Simulation summary

At the RPBE on r²SCAN geometries level, Ru substituting for Zr in amorphous ZrB2 (mean over sites) (remark: not checked against measurements; a learned potential made the glass; sites were chosen for an easy hop of the host's atom) shows a binding energy to a neighbouring Zr vacancy (positive if they attract) of 0.08 eV, a barrier to hop into a neighbouring Zr vacancy of 1.70 eV and an activation energy of the vacancy hop relative to Zr's own (barrier difference less binding) of 0.30 eV.
According to PBEsol on r²SCAN geometries, Cu substituting for Zr in amorphous ZrB2 (mean over sites) (remark: not checked against measurements; a learned potential made the glass; some hops differ from the host atom's; sites were chosen for an easy hop of the host's atom) has a binding energy to a neighbouring Zr vacancy (positive if they attract) of 0.19 eV.
According to DFT (r2SCAN), Au on Zr's site in amorphous Ni50Zr50 (mean over sites) (remark: not checked against measurements; a learned potential made the glass; only 1 site gave a value; sites were chosen for an easy hop of the host's atom) has a binding energy to a neighbouring Zr vacancy (positive if they attract) of -0.20 eV and a barrier to hop into a neighbouring Zr vacancy of 0.41 eV.
According to RPBE on r²SCAN geometries, Mo substituting for Zr in amorphous ZrB2 (mean over sites) (remark: not checked against measurements; a learned potential made the glass; sites were chosen for an easy hop of the host's atom) has a binding energy to a neighbouring Zr vacancy (positive if they attract) of 0.01 eV.
At the RPBE on r²SCAN geometries level, Al substituting for Zr in amorphous Ru50Zr50 (mean over sites) (remark: not checked against measurements; a learned potential made the glass; only 1 site gave a value; sites were chosen for an easy hop of the host's atom) shows a binding energy to a neighbouring Zr vacancy (positive if they attract) of 0.02 eV and a barrier to hop into a neighbouring Zr vacancy of 0.29 eV.